Simulation summary

Within AM05, AlGaSe<sub>3</sub> (space group Cm, no. 8) (remark: doubtful) is found to have a directionally averaged hole effective mass (harmonic mean) of 0.800 m_0. Within RPBE, a sheet of GeSb<sub>2</sub>SeTe<sub>3</sub> (+2.4% biaxial strain in its plane) (remark: doubtful) is found to have an ionisation energy of 5.05 eV.